Within DFT-r2SCAN, the Rh adatom on RhSi(110) (B20 structure, Si-terminated) (ideal cut, lowest-energy termination) (remark: not checked against measurements; uses lower magnetic states in which it wasn't relaxed) is found to have an effective formation energy with chemical potentials set by the stoichiometric bulk crystal at 300 °C of 1.16 eV.